Calculated properties

[TASK] O-vacancy defect near the interface between SiO₂ and Si(110), at a depth of 5.5 Å in amorphous SiO₂ from interface 2, 2-fold coordinated by Si (remark: one site in one model; one charge is only metastable; the same calculation in HSE06 missed its lab check): thermodynamic transition level ε(+1/0) relative to the Si valence band maximum = -1.93 eV
[TASK] Si vacancy with added 2 H near the interface of Si3N4 on Si(001), d_int = 3.8 Å (in Si, from interface #1) (remark: one site in one model; one charge is only metastable; the same calculation in HSE06 missed its lab check): thermodynamic transition level ε(+2/+1) relative to the Si valence band maximum = -0.17 eV, thermodynamic transition level ε(-1/-2) relative to the Si valence band maximum = 1.19 eV
[TASK] an N vacancy near the interface of Si4O5N2 on Si(001), 1.7 Å into the amorphous Si4O5N2 from interface 1, at a site bonded to 3 Si (remark: one site in one model; not converged with the cell's size; the same calculation in HSE06 missed its lab check): thermodynamic transition level ε(+1/-1) relative to the Si valence band maximum = 0.41 eV
[DFT (r2SCAN)] dangling bond on a Si atom back-bonded to two Si atoms and one O atom near the HfO₂/SiO₂/Si(001) interface (model 2), 0.6 Å above the lower Si(001)/SiO₂ interface, in the Si, interface 4 (remark: one site in one model; one charge is only metastable; the same calculation in HSE06 failed its lab check): thermodynamic transition level ε(+1/0) relative to the Si valence band maximum = -0.08 eV, thermodynamic transition level ε(0/-1) relative to the Si valence band maximum = 0.87 eV